Computed values

vacancy-compensated Al-doped HfO2 in the antipolar Pbca structure, 12.5% Al on cation sites, 3.12% V_O on O sites (clamped to the polar phase's (001) plane at 0% biaxial strain, in its own lowest orientation, one quasi-random Hf28Al4O62 cell) was studied in r²SCAN (remark: not checked against measurements; a more distorted form of the stress-free polar phase is lower), where its energy above the polar Pca2_1 film equals 19.6 meV per formula unit.
vacancy-compensated Lu-doped ZrO2 in the antipolar Pbca structure, 6.25% Lu on cation sites, 1.56% V_O on O sites (clamped to the polar phase's (111) plane at +2% biaxial strain, in its own lowest orientation, one quasi-random Zr30Lu2O63 cell) was studied in HSE06 on r²SCAN+rVV10 geometries (remark: not checked against measurements), where its energy above the polar Pca2_1 film equals 3.6 meV per formula unit.